DFT results

Within RPBE//rev-vdW-DF2, HCOOH* dissociation to COOH* + H* on I/Mo(321) with 5.4 I atoms/nm² (1.11 nm² surface supercell) (remark: the layer rearranges into a higher form than its reference, and a lower one may exist; no saddle, as the path falls straight to the products; the reactant is unbound in this method, so this means little) is found to have an energy barrier of the proposed pathway from the adsorbed reactant of 0.07 eV.